Task: estimate the r2SCAN result for zinc-blende GaSb in F-43m (+3% biaxial strain in the (110) plane).
Answer: energy relative to the unstrained structure 18.11 meV atom⁻¹ and mean biaxial stress (tension positive) 3.180 GPa

Q: What does MACE-MPA-0 (machine-learned potential) give for Ta2Mo in Cmcm (remark: without LO-TO splitting)?
A: The highest optical phonon frequency at Γ is 201 1/cm.

Q: What does PET-OMat-S (machine-learned potential) give for HgMnSeTe in P3m1 (remark: not the ground state)?
A: The cell volume per atom is 31 Å³/atom.

Q: What does LDA give for YGaH6 in R-3m?
A: The mean density of states in a window of roughly ±0.2 eV centred on EF is 0.128 states/eV per atom.

Q: What does DD-r2SCANH give for cinnabar (HgS) in P3_221 (+3% (0001) biaxial strain)?
A: The calculated Eg (direct) is 2.656 eV.
Experimentally, unstrained HgS (cinnabar (alpha), P3121) has a band gap of 2.1 eV (direct).

Q: What does PBEsol give for AgMg2GaSe4 in I-42m (remark: doubtful)?
A: The lattice thermal conductivity at room temperature, averaged over x, y and z is 2.455 W m-1 K-1, the κL perpendicular to c at room temperature is 2.511 W m-1 K-1, the lattice thermal conductivity κL along c at room temperature is 2.344 W m-1 K-1 and the average lattice thermal conductivity of the isotopically pure crystal at room temperature is 2.486 W m-1 K-1.

Task: estimate the HSE06 result for CaLa2VO6 in R-3.
Answer: cell volume per atom 13 Å³/atom

Q: What does r2SCAN give for AgCuGa2Se4 in I-42m?
A: The lowest optical phonon frequency at Γ (imaginary shown as negative) is 45.98 1/cm, the lattice thermal conductivity at room temperature, averaged over x, y and z is 2.486 W m-1 K-1, the lattice thermal conductivity κL along c at room temperature is 2.044 W m-1 K-1 and the average lattice thermal conductivity of the isotopically pure crystal at room temperature is 2.505 W m-1 K-1.

Task: estimate the PET-OMAD-S (machine-learned potential) result for Pd2CuSn4 in R-3m (at 2 GPa).
Answer: cell volume per atom 20 Å³/atom

Q: What does HSE06 give for L12 TiNi3 (remark: doubtful: the average over energy may be far from the value at the Fermi level itself, and can even change the other way)?
A: The mean density of states in a window of roughly ±0.2 eV centred on EF is 0.207 states/eV per atom and the average Fermi velocity is 3.573 10⁵ m/s.

Task: estimate the r2SCAN result for Si7Ge9 in P3m1 (uniaxially strained by +0.8% along [0001]).
Answer: cell volume per atom 22 Å³/atom

Q: What does LDA give for GaAlB2P4 in Amm2?
A: The longitudinal acoustic velocity (polycrystalline average) is 8.373 km/s, the shear sound speed (polycrystalline) is 4.950 km/s and the Debye characteristic temperature from elastic data is 656.4 K.